Simulation summary

[r2SCAN] a-Al2O3 with a Ru3La metal gate (remark: a learned potential made the glass): work function of the metal surface exposed by separating the interface = 2.535 eV, unrelaxed Wad = 2.053 J/m^2
[r2SCAN] largely disordered LuZn on amorphous Al2O3 with 2 O/nm² between them (remark: a learned potential made the glass): work function of the metal surface exposed by separating the interface = 3.326 eV, unrelaxed Wad = 3.873 J/m^2
[r2SCAN] a-HfO2 with a crystalline Ti3Nb metal gate, interfacial oxygen 7 nm⁻² (remark: a learned potential made the glass): work function of the metal surface exposed by separating the interface = 4.467 eV, unrelaxed Wad = 3.597 J/m^2
[r2SCAN] a-ZrO2 with a Co3In metal gate (remark: a learned potential made the glass): work function of the metal surface exposed by separating the interface = 4.206 eV, unrelaxed Wad = 0.801 J/m^2
[r2SCAN] a-Al2O3 with a crystalline Zr3HfN4 metal gate, interfacial oxygen 4.5 nm⁻² (remark: a learned potential made the glass): work function of the metal surface exposed by separating the interface = 5.288 eV
[r2SCAN] a-ZrO2 with a crystalline Pt3Nb metal gate, interfacial oxygen 4.5 nm⁻² (remark: a learned potential made the glass): work function of the metal surface exposed by separating the interface = 5.616 eV, unrelaxed Wad = 3.258 J/m^2
[r2SCAN] a-ZrO2 with a crystalline WZr metal gate, interfacial oxygen 4.5 nm⁻² (remark: a learned potential made the glass): work function of the metal surface exposed by separating the interface = 4.266 eV, unrelaxed Wad = 4.217 J/m^2
[r2SCAN] a-Al2O3 with a NiSr metal gate (remark: a learned potential made the glass): work function of the metal surface exposed by separating the interface = 2.532 eV, unrelaxed Wad = 1.964 J/m^2
[r2SCAN] crystalline Ir on amorphous Al2O3 with 7 O/nm² between them (remark: a learned potential made the glass): work function of the metal surface exposed by separating the interface = 6.492 eV, unrelaxed Wad = 1.608 J/m^2
[r2SCAN] a-ZrO2 with a Cd3Mg metal gate (remark: a learned potential made the glass): work function of the metal surface exposed by separating the interface = 3.616 eV, unrelaxed Wad = 1.569 J/m^2
[r2SCAN] a-HfO2 with a crystalline Re metal gate (remark: a learned potential made the glass): work function of the metal surface exposed by separating the interface = 4.999 eV, unrelaxed Wad = 2.043 J/m^2
[r2SCAN] a-ZrO2 with a largely disordered Mg metal gate, interfacial oxygen 4.5 nm⁻² (remark: a learned potential made the glass): work function of the metal surface exposed by separating the interface = 3.727 eV
[r2SCAN] a-ZrO2 with a Rh3Ir metal gate (remark: a learned potential made the glass): work function of the metal surface exposed by separating the interface = 4.784 eV, unrelaxed Wad = 1.774 J/m^2
[r2SCAN] crystalline RuTc on amorphous Al2O3 with 2 O/nm² between them (remark: a learned potential made the glass): work function of the metal surface exposed by separating the interface = 5.124 eV, unrelaxed Wad = 1.592 J/m^2
[r2SCAN] a-Al2O3 with a PdW metal gate (remark: a learned potential made the glass): work function of the metal surface exposed by separating the interface = 4.393 eV, unrelaxed Wad = 1.193 J/m^2
[r2SCAN] a-HfO2 with a crystalline Ta3MoN4 metal gate, interfacial oxygen 2 nm⁻² (remark: a learned potential made the glass): work function of the metal surface exposed by separating the interface = 5.144 eV, unrelaxed Wad = 4.309 J/m^2